DFT (r2SCAN) predicts that Ta2V4O9 (No. 165) has a site magnetic moment (max.) of 1.90 μ_B, a saturation magnetisation μ_0M_s of 0.00 T and a FM stabilisation energy against the most favourable competing order of -297 meV per magnetic atom.